{"compound": "Mo(N(CH3)2)3(NH) adsorbed on Mo/N-terminated β-Mo2N(001)", "method": "optB88-vdW//rev-vdW-DF2", "remark": "the same calculation in rev-vdW-DF2 missed its lab check", "formation energy referenced to solid Mo and gas-phase CH4, NH3 and H2 [eV]": 1.79}
{"compound": "clean (111) surface of copper", "system": "diethyl sulfide adsorbed, cell footprint 0.88 nm²", "method": "transition-state theory on r2SCAN+rVV10", "Arrhenius desorption activation energy of the intact molecule at 250 °C [eV]": 1.17, "base-10 logarithm of the Arrhenius A factor for non-dissociative desorption in s⁻¹ at 250 °C": 16.6, "log10(k_des/s⁻¹) for molecular desorption at 150 °C": 2.6, "log10(k_des/s⁻¹) for molecular desorption at 250 °C": 5.3, "log10(k_des/s⁻¹) for molecular desorption at 350 °C": 7.1, "log10(k_des/s⁻¹) for molecular desorption at 450 °C": 8.4}